Simulation summary

unsupported (111) nanosheet comprising 5 cationic layers of orthorhombic Pbcn-HfO2, hkl for a 4.9 × 5.7 × 5.2 Å cell, ε_biax = -3%, bare by LDA on r²SCAN+rVV10 geometries (remark: not checked against measurements; it may have no barrier to the lower form; only metastable) → surface energy (mean of both faces, relative to the equally strained crystal) 1.45 J/m2, excess energy over the strain-free bulk monoclinic polymorph (P21/c) 621.7 meV per cation, abs(E_vac(top face) − E_vac(bottom face)) 0.67 eV
unsupported (100) nanosheet comprising 6 cationic layers of orthorhombic Pbcn-Hf0.5Zr0.5O2, Miller indices referred to a 4.9 × 5.7 × 5.2 Å cell, alternating Hf and Zr planes, under -3% biaxial strain, clean surfaces by PBEsol on r²SCAN+rVV10 geometries (remark: not checked against measurements; it may have no barrier to the lower form; only metastable) → surface energy (mean of both faces, relative to the equally strained crystal) 1.91 J/m2, excess energy over the strain-free bulk monoclinic polymorph (P21/c) 723.0 meV per cation, abs(E_vac(top face) − E_vac(bottom face)) 0.27 eV
a free-standing (01-11) film of 6 cation layers cut from hexagonal (P-3m1) La2O3, indexed on a 3.9 × 3.9 × 6.1 Å cell, 2×1 cell, with 2 × (O added as a peroxide) on each face per 55 Å² cell by PBEsol on r²SCAN+rVV10 geometries (remark: not checked against measurements) → surface energy (mean of both faces, relative to the crystal and free O2 at 0 K) 0.46 J/m2, energy referenced to the bulk hexagonal (P-3m1) phase and gaseous O2 at 0 K 131.4 meV per cation, adsorption energy per O atom as peroxide, relative to the bare film and O2 (negative if favorable) -0.442 eV, abs(E_vac(top face) − E_vac(bottom face)) 0.00 eV
Rh (320) in #225, miscut from (110), without reconstruction by r²SCAN+rVV10 on rescaled PBEsol geometries (remark: not checked against measurements; run without spin, though a magnetic state lies lower) → surface energy 3.13 J/m2
free-standing β-Ga2O3 (010) slab (C2/m phase) with 7 cation layers, indices in the a, b, c = 12.2, 3.0, 5.8 Å setting, adsorbate-free by one-shot HSE06 on r²SCAN+rVV10 orbitals and geometries (remark: not checked against measurements) → surface energy (mean of both faces) 1.36 J/m2, excess energy over the bulk β (C2/m) phase 418.9 meV per cation
Co in #225, crystal surface cut parallel to the (11 -1 1) plane, miscut from (100), without reconstruction by PBEsol (remark: not checked against measurements) → surface energy 3.02 J/m2
free-standing (001) slab of tetragonal (P42/nmc) ZrO2 with 6 cation layers, indices in the a, b, c = 3.6, 3.6, 5.2 Å setting, adsorbate-free by one-shot HSE06 on r²SCAN+rVV10 orbitals and geometries (remark: not checked against measurements; it may have no barrier to the lower form; only metastable) → surface energy (mean of both faces) 1.27 J/m2, ΔE vs. bulk monoclinic (P21/c) 437.9 meV per cation
NiSi2 (375), fluorite structure, unreconstructed, vicinal to (111), terraces terminated by a complete Si-Ni-Si trilayer, third most stable edge termination in PBEsol at mid-range chemical potentials, lowest-coordinated atom 4-fold Ni, Si deficit of 1 per period relative to bulk plus terraces by RPBE on rescaled PBEsol geometries (remark: not checked against measurements) → surface energy (chemical potentials midway between the pure elements' limits) 1.07 J/m2